DFT results

1. LaBi (#225), in the LaSb lattice: DFT-PBEsol mean nearest-neighbour distance 3.226 angstrom, mean Bi-site bond distance (CN = 6) 3.226 angstrom
2. K2AgGaH6 (#225): MACE-MPA-0 (machine-learned potential) (remark: without LO-TO splitting) ω_max(Γ) 1156 1/cm